First-principles data

We ran GGA-PBE on triclinic CsHg in No. 2 and found that its magnetic moment is 0.00 μ_B/atom. When Cs3Bi2Br9 in P-3m1 is calculated with r²SCAN, the magnetic moment is 0.00 μ_B/atom. We ran r²SCAN on tetragonal HfOs2W7 in No. 123 and found that its magnetic moment is 0.00 μ_B/atom. When orthorhombic Co2Ge (dicobalt germanide) in No. 62 is calculated with r²SCAN, the magnetic moment is 0.57 μ_B/atom. When tetragonal AsCs2K in No. 129 is calculated with r2SCAN+rVV10, the magnetic moment is 0.00 μ_B/atom. We ran r²SCAN on rhombohedral F6MnRu in No. 148 and found that its magnetic moment is 0.00 μ_B/atom. We ran HSE on Li6NBrCl2 in C2/m and found that its magnetic moment is 0.00 μ_B/atom. When tetragonal MoNTaW in No. 129 is calculated with GGA-PBE, the magnetic moment is 0.00 μ_B/atom.